First-principles data

According to r²SCAN, tetragonal AlGaAg<sub>2</sub>S<sub>4</sub> (No. 82) has a highest linear electro-optical (Pockels) coefficient of 2.81 pm/V, a maximum n³r of 38.4 pm/V and a largest electro-optic n³r normalised to the permittivity along the field of 4.63 pm/V.

At the r²SCAN level, triclinic ZrHf<sub>7</sub>O<sub>16</sub> (No. 1) shows a highest linear electro-optical (Pockels) coefficient of 6.82 pm/V, a maximum n³r of 68.5 pm/V and a largest electro-optic n³r normalised to the permittivity along the field of 3.03 pm/V.